First-principles data

Crystal, Space group, Functional, Remark, Calculated band gap [eV]
Rb3Sm(BO3)2, P-3m1, HSE, 4f levels left out, 4.37